Calculated properties

WC gives the (100) surface of HfZrO4 [P21] (10.2 Å film) an ionization potential of 7.11 eV.

DFT-PBE predicts that CN2Ta3(010) surface [Ama2] (13.6 Å thick layer) has a surface energy of 3.35 J/m².